DFT results

Crystal; Space group; System; Functional; Remark; Result
WRu; Pm-3m; -; DFT-HSE06; -; net magnetization 0.74 Bohr magnetons per atom
tetragonal YTaN2O; P4mm, #99; pressurized to 5 GPa; DFT-r2SCAN; -; conduction-band effective mass 0.24 m₀
triclinic C26H10N4; P-1, #2; pressurized to 8 GPa; r2SCAN+D3(BJ); -; frequency of the lowest Γ-point optical mode (negative values denote imaginary frequencies) 62.73 cm-1
Ba3Nb2SnO9; P-3m1; +2% biaxial strain in the (10-10) plane; vdW-DF3-opt1; -; density of states within about 0.4 eV of the Fermi energy 0.299 states/eV per atom
ZrVFe2Ir2Ga2; P-4m2; -; PBEsol+DMFT; -; "highest long-lived on-site d-electron moment in the paramagnetic (PM) phase 0.685 μ_B; max. d-shell μ_inst 1.828 μ_B; mass enhancement m*/m 1.926"
tetragonal scandium lead tantalum oxide (ScPb2TaO6); P4/mmm, #123; -; PET-OMat-S (machine-learned potential); -; cell volume per atom 13.8 Å³ per atom
cubic zirconium indium nitride (Zr3InN); Pm-3m, #221; -3% [001] uniaxial strain; PET-OMat-S (machine-learned potential); -; "strain-induced change in total energy 4.165 meV atom⁻¹; axial stress under uniaxial loading (tensile positive) -2.774 GPa"
tetragonal calcium nickel silver antimonide (Ca2Ni4AgSb3); P-4m2, #115; -; PET-OMat-S (machine-learned potential); -; frequency of the lowest Γ-point optical mode (negative values denote imaginary frequencies) 19.89 cm-1
rhombohedral COTe; R3m, #160; pressurized to 0.5 GPa; optB88-vdW; without LO-TO splitting; ω_max(Γ) 1865 cm-1
cubic intermetallic TaMo3; Fm-3m, #225; -; DFT-PBEsol; -; "density of states within about 0.2 eV of the Fermi energy 0.474 states/eV per atom; Fermi velocity averaged over the Fermi surface 7.184 10⁵ m/s; Voigt–Reuss–Hill shear modulus 115.7 GPa; Hill-averaged Young's modulus 303.0 GPa; second-order elastic constant C11 467.8 GPa; second-order elastic constant C12 164.2 GPa"
tetragonal ordered In0.8Ga0.2As; I-4, #82; -; DFT-r2SCAN; -; cell volume per atom 27.2 Å³ per atom
Ti3TaC2N2; R-3m; +1.5% biaxial strain in the (10-10) plane; DFT-r2SCAN; -; density of states within about 0.2 eV of the Fermi energy 0.346 states/eV per atom